Calculated properties

compound  symmetry  system  functional  result
W₂MnCr₃  #38  -  r²SCAN  volume 13 Å³/atom
Pt4PdAu  P2/m  -  GGA-PBEsol  density 19.68 g/cm³; mean distance to the nearest neighbour 2.764 Å; mean distance from Pd to its 12 nearest neighbours 2.792 Å; mean distance from Au to its 12 nearest neighbours 2.792 Å
MgBeZn2Te4  R3m  -2.4% biaxial strain in the (10-10) plane  r²SCAN+D4  calculated band gap 2.2 eV
Y₂ZnAl  #44  -  PET-OMAD-S (machine-learned potential)  lowest optical phonon at the zone centre (negative if imaginary) 87.45 cm⁻¹
Na2LiAs  P63/mmc  -  r²SCAN  formation energy -0.7 eV/atom
Co₃Ge  #221  -  GGA-PBEsol  lowest optical phonon at the zone centre (negative if imaginary) 164.5 cm⁻¹
AlLa₂Y  #123  -  optB88-vdW  density of states within about 0.2 eV of the Fermi level 1.405 states/eV per atom; mean Fermi velocity 2.831 10⁵ m/s
SrCuO2  P4/mmm  on the lattice of SrAgO2  LDA  density of states within about 0.2 eV of the Fermi level 0.320 states/eV per atom; mean Fermi velocity 4.289 10⁵ m/s